We ran B2GP-PLYP-D3(BJ)//ωB97X-D3(BJ) on the electron-induced cleavage of a free SnF₄(PH₃) molecule into neutral SnF₄, the PH₃⁺ fragment ion and 2 outgoing electrons (remark: not checked against measurements) and found that its thermodynamic threshold (T = 0 K) is 10.31 eV.
When the reaction PCl3 → PCl2(HO)* + Cl* (in which its P-Cl bond parts, with what it took from the surface in brackets) on a-Al₂O₃ with a surface OH coverage of 7.2 per nm² (1.11 nm² cell, gas at 10 Pa) is calculated with transition-state theory on r²SCAN+rVV10 (remark: this method missed its lab check on sticking probabilities; includes a surface proton's move; no saddle was found; one patch of a glass that a learned potential made; the slab has a lower form), the log10 of the one-way (forward) rate per site in s⁻¹ at 250 °C, with no reverse reaction is 4.3.
When the etch step (*N)2(*NH)Si(CF3) + HF(g) → (*N)2SiF(CF3) + *NH2 (HF breaking the Si-N back bond (to *NH)) on NH₂/NH-terminated β-Si₃N₄(0001) (6.0 NH₂/nm², 6.0 NH/nm²) (1.50 nm² cell) is calculated with HSE06-D3(BJ)//r²SCAN+rVV10, the calculated band gap of the thin slab before the reaction step, including surface states is 4.50 eV, the vacuum-aligned HOMO level of the starting slab is -5.23 eV, the E_LUMO − E_vac of the slab before reaction is -0.74 eV and the calculated electronic gap of the thin slab model with surface-bound products, counting surface states is 4.50 eV.
We ran r²SCAN on orthorhombic IrIn₂ (Fddd, No. 70) (r2SCAN structure, axes a < b < c) and found that its a-axis ρ₀λ figure of merit in the constant-mean-free-path approximation is 11.9 ×10⁻¹⁶ Ω m², its resistivity–mean free path product for transport along b, constant-λ approximation is 15.9 ×10⁻¹⁶ Ω m², its ρλ along the c axis at constant λ is 15.4 ×10⁻¹⁶ Ω m² and its ρλ product (constant mean free path, from the direction-averaged conductivity) is 14.2 ×10⁻¹⁶ Ω m².
We ran r²SCAN-D4/SMD//B3LYP-D4 on the aqueous cleavage of the In-As bond of In(OH)2(H2O)-AsH2 (a cluster model of InAs) by HF (3 further explicit waters, etchant at 1 mol/L, a path on which the metal first binds the new group) (remark: this method missed its lab check; no saddle was found, so a constrained structure stands in for it; includes the metal's uptake of water; the metal may hold too few waters) and found that its relative Gibbs energy of TS1 (In-F formation, 25 °C, separated reactants taken as zero) is 9.1 kJ/mol.
When Ni_5 on single-layer MoS₂ (lowest heaped or upright form) is calculated with r²SCAN+rVV10, the r_min(Ni-Ni) within the cluster is 2.33 angstrom, the shortest bond length to surface S is 2.08 angstrom, the net Bader charge of the cluster is 1.33 e, the cluster-projected net spin moment, Hirshfeld scheme is 0.5 Bohr magnetons and the cluster adhesion energy referenced to the unrelaxed gas-phase cluster in its supported shape (positive means bound) is 9.42 eV.
When the gas-phase reaction Ge(Me-amd)2 + H2O → Ge(OH)(Me-amd) + HMe-amd (Me-amd: N,N'-dimethylacetamidinato) is calculated with ωB97M(2)//PBE0-D3(BJ) (remark: not checked against measurements; the barrier from the reactants' complex may be much higher), the one-step activation enthalpy at 298 K relative to the separated reactants is 41.1 kJ/mol.
When a Si dangling bond (backed by two O and one Si) near the interface of SiO2 on Si(001) (model 2) (0.9 Å into the amorphous SiO2 from interface 1, total charge 0, reaction: Si• + H2O → Si-OH + H) is calculated with HSE06 + transition-state theory with a kT/h prefactor (remark: one path at one site in one model; the bonds that change differ from those named; not checked against measurements), the log10 of the reverse-reaction rate per second with zero-point vibrational energy correction, 125 °C is 4.5 and the log10 of the reverse-reaction rate per second with zero-point vibrational energy correction, 400 °C is 8.2.
We ran HSE06 (partly with r²SCAN force constants) + T-matrix and Boltzmann transport on a substitutional bismuth atom in c-silicon (charge +1, no free-carrier scattering, 1e20 defects/cm³, 300 K, relaxation-time approximation) (remark: the same calculation in r2SCAN missed its lab check on dopants that give free carriers; from a small supercell, whose images affect the defect strongly) and found that its frequency at which the cumulative κ_L reaches 50% of its total is 3.7 THz and its phonon mean free path ℓ at which the normalised accumulated κ is 50% is 77 nm.
We ran scalar-relativistic LDA on the isolated neutral Ni–Re diatomic system (lowest electronic state found, classical scattering by the repulsive part of the potential, by centre-of-mass energy) (remark: not checked against measurements) and found that its momentum-transfer cross section at 100 eV is 3.99 Å², its momentum-transfer cross section at 300 eV is 2.66 Å², its momentum-transfer cross section at 1000 eV is 1.57 Å² and its momentum-transfer cross section at 3000 eV is 0.886 Å².
We ran rev-vdW-DF2 on AlF2I adsorbed on Al/Ni-terminated NiAl(110) (remark: this method missed its lab check; a bond is so stretched that an adsorbate may be little more than its pieces) and found that its ΔE_ads (negative for stable adsorption) is -2.08 eV and its formation energy (reference phases: Al(s), HF(g), HI(g), H₂(g)) is -5.46 eV.
We ran r²SCAN on r²SCAN+rVV10 geometries on an unsupported 8-cation-layer HfO₂ (112) slab cleaved from the tetragonal P42/nmc phase (indexed on a 3.6 × 3.6 × 5.2 Å cell, with 2 × (O replaced by 2 F) on each face per 36 Å² cell) (remark: not checked against measurements; it may have no barrier to the lower form; only metastable) and found that its γ_surf (mean of both faces, relative to the crystal and free HF and H2O at 0 K) is -0.70 J/m^2, its energy with respect to the bulk monoclinic (P21/c) phase and isolated HF and H₂O molecules at 0 K is -50.1 meV per cation, its reaction energy ΔE_r of the pristine film with HF, releasing H₂O, per O replaced by 2 F (negative if favourable) is -2.872 eV and its abs(E_vac(top face) − E_vac(bottom face)) is 0.03 eV.
When an interstitial nitrogen atom in anatase (titanium dioxide) is calculated with HSE06 (remark: this charge state isn't settled), the shortest N–O bond length, q = +5 is 1.23 angstrom, the shortest N–O bond length, q = +3 is 1.25 angstrom and the shortest N–O bond length, q = -1 is 1.43 angstrom.
When the gas-phase protolysis SiH2Cl2 + CH3OH → SiH2ClOCH3 + HCl is calculated with transition-state theory with Eckart tunneling on r²SCAN-D4//ωB97X-D3(BJ) (remark: the same calculation in ωB97M-V missed its lab check on rates; part of the path wasn't followed, so the barrier may be higher), the log₁₀ of the second-order rate constant (cm³ molecule⁻¹ s⁻¹) in the infinite-pressure limit at 100 °C is -18.7, the log₁₀ of the second-order rate constant (cm³ molecule⁻¹ s⁻¹) in the infinite-pressure limit at 200 °C is -17.8, the log₁₀ of the second-order rate constant (cm³ molecule⁻¹ s⁻¹) in the infinite-pressure limit at 300 °C is -17.1 and the log₁₀ of the second-order rate constant (cm³ molecule⁻¹ s⁻¹) in the infinite-pressure limit at 400 °C is -16.6.
We ran ωB97M-V/SMD//B3LYP-D4 with 12 explicit outer waters on the aqueous species Co(C₂O₄)₂(H₂O)₂²⁻ (octahedral, quartet, ligand bound by 4 carboxyl O; ligand, in any protonation state: oxalate) and found that its combined IAO charge of all outer-sphere H2O molecules is -0.39 e.
We ran r²SCAN+rVV10 on a 5-layer stack of WSe2 in AbA CaC AbA BaB AbA stacking (sites lettered from the bottom, anions in capitals) and found that its a (fixed at the monolayer value) is 3.303 angstrom.
When solid Ga(C9H22N3Si)(Me)2 (C9H22N3Si has SMILES [CH2-][Si](C)(C)C1N(C)CN(C)CN1C) (molecular crystal, space group P21/c, 4 formula units per primitive cell) is calculated with r²SCAN-D4//rev-vdW-DF2 (remark: the same calculation in rev-vdW-DF2 missed its lab check on differences between like compounds), the energy of sublimation in the static-lattice approximation is 104.7 kJ/mol, the sublimation enthalpy at 298 K, estimated as the static lattice energy magnitude minus 2RT is 99.8 kJ/mol and the D4 dispersion contribution to the static sublimation energy is 65.2 kJ/mol.
When gaseous W(OMe)4⁻ (doublet, anion of: tetramethoxotungsten) is calculated with ωB97X-D3(BJ), the length of the shortest bond between central W and ligand O is 1.909 angstrom, the largest W–O separation between centre and ligand is 2.003 angstrom, the smallest O–W–O valence angle is 88 degrees and the widest angle at tungsten between two W–O bonds is 175 degrees.
We ran HSE06 on r²SCAN+rVV10 geometries on Al₀.₆₇Sc₀.₃₃N:Y (8.33 cat%), layered hexagonal structure with the layers fixed flat (clamped to the wurtzite phase's (0001) plane at -1% biaxial strain, one quasi-random Al28Sc16Y4N48 cell) (remark: not checked against measurements) and found that its energy referenced to the wurtzite film is 284.2 meV per formula unit.
When the reaction SiCl3F* → SiCl3* + F* on Ni-terminated δ-Ni2Si(100) (axes b < a < c) is calculated with optB88-vdW//rev-vdW-DF2 (remark: not checked against measurements), the reaction energy at infinite separation of the adsorbed species is -0.26 eV.
We ran r²SCAN with semicore states on a Zn atom (bonded to 4 O at 1.91 to 2.06 Å) in amorphous phase of In-Ga-Zn-O with 10:1:1 cation stoichiometry (defect-free, quenched sample 3) (remark: such values missed their lab check; a learned potential made the glass; the sign means little, as η is near 1) and found that its nuclear quadrupole coupling constant C_Q of ⁶⁷Zn is -18.6 MHz.
When the etch step *MoOF + *F → MoOF2(g) (the Mo is an adatom, and takes F from the terrace) on Mo(110) bearing 8.0 terrace F per nm² (1.12 nm² cell) is calculated with r²SCAN+rVV10 (remark: not checked against measurements; other bonds change too), the reaction energy excluding product desorption is 0.62 eV.
We ran rev-vdW-DF2 on SiF₃/RuSi(110) (CsCl-type, Ru/Si-terminated) (remark: this method missed its lab check) and found that its formation energy relative to HF(g), SiH₄(g) and H₂(g) is -4.84 eV.
We ran r²SCAN on an O atom (neighbours Ga at 1.92 Å (which has 4 O), Ga at 1.97 Å (4 O), In at 2.18 Å (5 O); 2.51 Å from the defect) at an O vacancy (charge +2; the missing O was bonded to 1 In and 2 Ga; nearest metals Ga at 2.3 Å, In at 2.3 Å, Ga at 2.8 Å, Ga at 3.2 Å and Ga at 3.2 Å) in amorphous phase of In-Ga-Zn-O with 1:3:2 cation stoichiometry (remark: not checked against measurements; a learned potential made the glass; without the cell's charged background, about 0.2 eV higher per unit of positive charge; with the core hole its sign may differ) and found that its O 1s BE shift (initial state only) vs. mean O BE of the defect-free film is 0.77 eV and its defect-induced initial-state shift in the O 1s binding energy of the same atom is 0.63 eV.
We ran ωB97M-V//r²SCAN+rVV10 on 1,2,4-triazole adsorbed on α-cristobalite SiO2(101) with 4.9 single silanols per nm² (coverage 0.61 per nm², intact) (remark: the same calculation in r2SCAN+rVV10 missed its lab check) and found that its binding energy to the surface (negative if bound) is -1.12 eV.
We ran PBEsol ΔSCF on HSE06 geometries on a P atom (bonded to 4 In at 2.55 to 2.56 Å; 8.0 Å into the InP from the interface) in a stack of Al2O3 on In-terminated InP(001) (remark: atoms' shifts narrowly missed their lab check; one small model of the interface) and found that its core-level shift (CLS) of P 2p from its mean binding energy at interior sites of the InP is 0.02 eV, its ΔE_B(P 2p, initial state) relative to the InP interior mean is 0.02 eV and its total minus initial-state P 2p core-level shift (both relative to the mean line inside the InP) is 0.00 eV.
When Ti_ad on free-standing ML GaSe is calculated with rev-vdW-DF2 (remark: the same atoms are lower as another defect; such values missed their lab check), the (+1/0) thermodynamic transition level above the valence band edge is 0.40 eV, the (+1/0) thermodynamic transition level below the conduction band edge is 1.46 eV and the CTL (+1/0) w.r.t. vacuum is -5.62 eV.
When the H₂S + holey h-BN system (one molecule on a free-standing single layer, six atoms of one ring removed, 6 rim atoms bearing one H apiece) is calculated with rev-vdW-DF2 on r²SCAN+rVV10 geometries (remark: r2SCAN+rVV10 missed its lab check on the few such cases measured; partly strain, at r2SCAN+rVV10's lattice constant), the energy of the penetration transition state with respect to the free gas is 1.90 eV and the permeation barrier from the physisorbed state is 2.10 eV.
When the Ruddlesden-Popper phase Ca₂ZrO₄ (stress-free, space group Pbca, the ideal Ruddlesden-Popper cell's axes a ≤ b) is calculated with PBEsol, the cell length a is 4.043 angstrom, the lattice constant b is 4.043 angstrom, the c is 11.738 angstrom and the V_cell/Z is 95.88 Å3.
We ran PBEsol on HSE06 geometries on a defect pair of a native carbon interstitial and silicon-site boron in 4H-silicon carbide (P6₃mc, No. 186) (4H polytype, charge 0, spin 1/2, on the hexagonal site of Si, about Cs symmetry, nucleus: Si with 4 C at 1.86 to 1.89 Å, 2.65 Å from the atom with the most spin, mean of 2 alike) (remark: the isotropic part lacks core polarization) and found that its isotropic part of the ²⁹Si hyperfine tensor is -71.6 MHz and its axial spin-dipolar term b of the ²⁹Si A-tensor (A∥ = a_iso + 2b) is -3.03 MHz.
When an interstitial hydrogen atom in wurtzite beryllium oxide (P6₃mc, No. 186) (charge +1) is calculated with r²SCAN, the Bader partial charge q on one oxygen atom lying 1.0 Å from the defect center is -1.54 e, the Bader partial charge q on one beryllium atom lying 1.8 Å from the defect center is 1.71 e, the mean QTAIM charge q(Be) of 3 atoms 2.1 Å from the centre of the defect is 1.72 e, the mean QTAIM charge q(O) of 3 atoms 2.1 Å from the centre of the defect is -1.72 e, the mean QTAIM charge q(O) of 6 atoms 2.8 Å from the centre of the defect is -1.72 e and the Bader partial charge q on one beryllium atom lying 2.8 Å from the defect center is 1.72 e.
When the reaction SiH4* → SiH3* + H* on Ni/Si-terminated NiSi(111) precovered with 1.9 (Cp) per nm² (1.54 nm² cell) is calculated with harmonic transition-state theory on RPBE//rev-vdW-DF2 (remark: the surface itself rearranges), the log10 k_fwd (s⁻¹) at 200 °C is 9.2, the log10 k_fwd (s⁻¹) at 300 °C is 9.4, the log10 k_fwd (s⁻¹) at 400 °C is 9.5, the log10 k_b (s⁻¹ per site, unit coverages) at 300 °C is 0.3 and the log10(reaction probability per collision from the gas) at 300 °C, site blocking by the layer ignored is -4.9.